First-principles data

Compound  Space group  Method  Remark  Heat of formation [eV/atom]  experiment
alpha-Mg3Bi2  -  PET-OMAD-S (machine-learned potential)  -  -0.24  formation enthalpy -36.5 kcal/mol
InAl3AsBi3  Cm, No. 8  WC  doubtful: it includes the strain energy of another functional's geometry  -0.01  -
In6PAs5  P3m1, No. 156  DFT-LDA  -  -0.20  -
TaMoTe4  P-6m2, No. 187  DFT-LDA  doubtful: it includes the strain energy of another functional's geometry  -0.30  -
NbPCl  P-6m2, No. 187  r2SCAN meta-GGA  doubtful: it includes the strain energy of another functional's geometry  -0.56  -
ordered W0.75Mo0.25Ge0.5Si1.5  C2/m, No. 12  PET-OMat-S (machine-learned potential)  -  -0.25  -
Ca2BiNbO6  Amm2, No. 38  GGA-PBEsol  -  -2.43  -
FeCo2Ni  P3m1, No. 156  r2SCAN meta-GGA  doubtful: it includes the strain energy of another functional's geometry  0.01  -
CaV2B2O7  R-3c, No. 167  PBE+U  -  -2.81  -
Ga4Al2N5P  P3m1, No. 156  PET-OMAD-S (machine-learned potential)  -  -0.73  -
Ti2RuFeO6  R3, No. 146  WC  -  -2.32  -
Ag5PBr2  R-3m, No. 166  GGA-PBE  doubtful: it includes the strain energy of another functional's geometry  -0.04  -
RbCaI3  Pnma  GGA-PBEsol  -  -1.77  -
Nb2Si3C5  R3m, No. 160  PET-OMAD-S (machine-learned potential)  -  0.05  -
Ta2NbC3  P-3m1, No. 164  PBE+rVV10L  doubtful: it includes the strain energy of another functional's geometry  -0.65  -
ZrWGe2  Pmmn  GGA-PBEsol  -  -0.15  -